Bi₂PtSc₆ [P6̄2m, No. 189] was studied in DFT-r2SCAN, where its electric field gradient Vzz at Pt equals 22.9 ×10²¹ V/m², its asymmetry parameter of the electric field gradient at Pt equals 0.00, its electric field gradient Vzz at Bi equals -1.26 ×10²¹ V/m², its Bi quadrupolar coupling constant CQ (absolute value) equals 12.9 MHz and its highest pure quadrupole resonance frequency of bismuth equals 2.14 MHz.
HgTbCsSe₃ [Cmcm, No. 63] was studied in r²SCAN+rVV10, where its electric field gradient Vzz at Hg equals -18.5 ×10²¹ V/m² and its asymmetry parameter of the electric field gradient at Hg equals 0.30.
ZnSr₆N [C2/m, No. 12] was studied in r²SCAN+rVV10, where its electric field gradient Vzz at Zn equals -4.40 ×10²¹ V/m², its asymmetry parameter of the electric field gradient at Zn equals 0.24, its Zn quadrupolar coupling constant CQ (absolute value) equals 13.0 MHz, its highest pure quadrupole resonance frequency of zinc equals 3.85 MHz, its electric field gradient Vzz at N equals 0.29 ×10²¹ V/m² and its asymmetry parameter of the electric field gradient at N equals 0.81.
PdIrMg₂ [P4/mmm, No. 123] was studied in DFT-r2SCAN, where its electric field gradient Vzz at Ir equals -9.50 ×10²¹ V/m² and its asymmetry parameter of the electric field gradient at Ir equals 0.00.
OsCu₂TlCl₈ [P1̄, No. 2] was studied in r²SCAN+U+rVV10, where its electric field gradient Vzz at Os equals 16.7 ×10²¹ V/m², its asymmetry parameter of the electric field gradient at Os equals 0.21, its Os quadrupolar coupling constant CQ (absolute value) equals 347 MHz and its highest pure quadrupole resonance frequency of osmium equals 175 MHz.
GaCuAu₂ [Amm2, No. 38] was studied in DFT-r2SCAN, where its electric field gradient Vzz at Au equals -8.39 ×10²¹ V/m², its asymmetry parameter of the electric field gradient at Au equals 0.42, its Au quadrupolar coupling constant CQ (absolute value) equals 111 MHz and its highest pure quadrupole resonance frequency of gold equals 57.1 MHz.
Within r²SCAN+rVV10, TlCuHgSe2 [P2/c] is found to have an electric field gradient Vzz at Hg of -16.5 ×10²¹ V/m², an asymmetry parameter of the electric field gradient at Hg of 0.58, a Hg quadrupolar coupling constant CQ (absolute value) of 154 MHz and a highest pure quadrupole resonance frequency of mercury of 81.2 MHz.
Within DFT-r2SCAN, Zn₂IrTi [P2₁/m, No. 11] is found to have an electric field gradient Vzz at Ir of -10.0 ×10²¹ V/m² and an asymmetry parameter of the electric field gradient at Ir of 0.24.